First-principles data

With DFT (LDA), we obtain for 4-layer GaSe with AbbA BccB CbbC AccA stacking (anion positions in capital letters, lowest atomic plane first) (remark: not checked against measurements) an interlayer distance between the facing atomic planes of layers 1 and 2 from the bottom of 3.097 Å, an interlayer distance between the facing atomic planes of layers 2 and 3 from the bottom of 3.144 Å and an interlayer distance between the facing atomic planes of layers 3 and 4 from the bottom of 3.097 Å.